Compound & Space group & Case & Theory & ΔE$_f$ [eV] \\
\hline
CuTi$_2$Bi$_3$ & P$\bar{4}$m2, #115 & neutral bismuth on the titanium site, 24-atom cell, from the pure elements & PBEsol & 1.60 \\